Compound; Symmetry; Method; Computed smallest direct gap [eV]
ZnIn2GeO6; R3; HISS; 4.411